{"compound": "Mg3AuN", "space_group": "Pm-3m", "method": "DFT (PBEsol)", "mean density of states in a window of roughly ±0.2 eV centred on E_F [states/eV per atom]": 0.270, "Hill shear modulus [GPa]": 52.51, "Young's modulus E in the Hill approximation [GPa]": 132.1, "elastic stiffness constant C11 [GPa]": 155.5, "elastic stiffness constant C12 [GPa]": 58.38, "elastic stiffness constant C44 [GPa]": 55.30}
{"compound": "YRuZn", "space_group": "P-6m2", "method": "vdW-DF2", "mean density of states in a window of roughly ±0.2 eV centred on E_F [states/eV per atom]": 0.437, "average electron speed at the Fermi level [10⁵ m/s]": 5.195}
{"compound": "Mg3Ni2Cu", "space_group": "Cmmm", "method": "r2SCAN+rVV10", "remark": "doubtful", "mean density of states in a window of roughly ±0.2 eV centred on E_F [states/eV per atom]": 0.427}
{"compound": "Pd2AuIn", "space_group": "P4/mmm", "method": "rev-vdW-DF2", "mean density of states in a window of roughly ±0.2 eV centred on E_F [states/eV per atom]": 0.179}
{"compound": "Ni3Sn", "space_group": "P63/mmc", "system": "-1.2% uniaxial strain along [1-100]", "method": "HSEsol+SOC", "mean density of states in a window of roughly ±0.2 eV centred on E_F [states/eV per atom]": 0.307, "strain energy per atom [meV/atom]": 1.335, "axial stress under uniaxial loading (tensile positive) [GPa]": -2.988}
{"compound": "Sn2Si2CGe3", "space_group": "Amm2", "system": "pressure: 4 GPa", "method": "HSE12", "mean density of states in a window of roughly ±0.2 eV centred on E_F [states/eV per atom]": 0.057}
{"compound": "TiNb3C2N2", "space_group": "I4/mmm", "method": "rev-vdW-DF2", "mean density of states in a window of roughly ±0.2 eV centred on E_F [states/eV per atom]": 0.410}
{"compound": "Co2SnGe2", "space_group": "P-3m1", "method": "DFT (r2SCAN)", "mean density of states in a window of roughly ±0.2 eV centred on E_F [states/eV per atom]": 0.500}
{"compound": "LaTi2Mn3", "space_group": "P4/mmm", "method": "DFT (r2SCAN)", "remark": "doubtful", "mean density of states in a window of roughly ±0.2 eV centred on E_F [states/eV per atom]": 0.919, "spin polarization P close to the Fermi level [%]": -39.35, "Hill shear modulus [GPa]": 34.56, "Young's modulus E in the Hill approximation [GPa]": 85.65, "elastic stiffness constant C11 [GPa]": 77.94, "elastic stiffness constant C12 [GPa]": 31.53}
{"compound": "WMn2Pt", "space_group": "P4/mmm", "system": "uniaxial strain ∥ [110]: +1.6%", "method": "hybrid DFT (HSE06)", "mean density of states in a window of roughly ±0.2 eV centred on E_F [states/eV per atom]": 0.381, "spin polarization P close to the Fermi level [%]": 9.32, "largest on-site spin moment [Bohr magnetons]": 3.429}
{"compound": "ZrAsP", "space_group": "P4/nmm", "method": "DFT (LDA)", "mean density of states in a window of roughly ±0.2 eV centred on E_F [states/eV per atom]": 0.371}
{"compound": "Ca3Al4Ga2", "space_group": "P-62m", "method": "hybrid DFT (HSE06)", "remark": "doubtful", "mean density of states in a window of roughly ±0.2 eV centred on E_F [states/eV per atom]": 0.275}